DFT results

HSE06 run on rocksalt BaTe [Fm-3m] finished: lattice thermal conductivity along a at 300 K by the Boltzmann equation in HSE06 = 7.38 W/(m K), lattice thermal conductivity along b at 300 K by the Boltzmann equation in HSE06 = 7.38 W/(m K), lattice thermal conductivity along c at 300 K by the Boltzmann equation in HSE06 = 7.38 W/(m K), free path beyond which half of the heat is carried at 300 K by the Boltzmann equation in HSE06 = 34.2 nm, mean lattice thermal conductivity with one isotope of each element at 300 K by the Boltzmann equation in HSE06 = 7.55 W/(m K), share of the heat-carrying phonons' scattering that is by four-phonon collisions at 300 K by the Boltzmann equation in HSE06 = 22.5 %
HSE06 run on K2Fe4O7 [P-31m] (remark: without scattering by spins) finished: lattice thermal conductivity along a at 300 K by the Boltzmann equation in HSE06 = 3.86 W/(m K), lattice thermal conductivity along b at 300 K by the Boltzmann equation in HSE06 = 3.86 W/(m K), lattice thermal conductivity along c at 300 K by the Boltzmann equation in HSE06 = 2.98 W/(m K), mean lattice thermal conductivity with one isotope of each element at 300 K by the Boltzmann equation in HSE06 = 3.58 W/(m K), lattice thermal conductivity in its best direction at 300 K by the Boltzmann equation in HSE06 = 3.86 W/(m K)
HSE06 run on CrSnSbO6 [P42nm] (remark: without scattering by spins) finished: lattice thermal conductivity along a at 300 K by the Boltzmann equation in HSE06 = 32.29 W/(m K), lattice thermal conductivity along b at 300 K by the Boltzmann equation in HSE06 = 32.29 W/(m K), lattice thermal conductivity along c at 300 K by the Boltzmann equation in HSE06 = 40.34 W/(m K), mean lattice thermal conductivity with one isotope of each element at 300 K by the Boltzmann equation in HSE06 = 36.09 W/(m K), lattice thermal conductivity in its best direction at 300 K by the Boltzmann equation in HSE06 = 40.34 W/(m K)
HSE06 run on chalcopyrite MgSnAs2 [I-42d] finished: lattice thermal conductivity along a at 300 K by the Boltzmann equation in HSE06 = 13.68 W/(m K), lattice thermal conductivity along b at 300 K by the Boltzmann equation in HSE06 = 13.68 W/(m K), lattice thermal conductivity along c at 300 K by the Boltzmann equation in HSE06 = 14.56 W/(m K), free path beyond which half of the heat is carried at 300 K by the Boltzmann equation in HSE06 = 305.2 nm, mean lattice thermal conductivity with one isotope of each element at 300 K by the Boltzmann equation in HSE06 = 14.24 W/(m K), share of the heat-carrying phonons' scattering that is by four-phonon collisions at 300 K by the Boltzmann equation in HSE06 = 9.8 %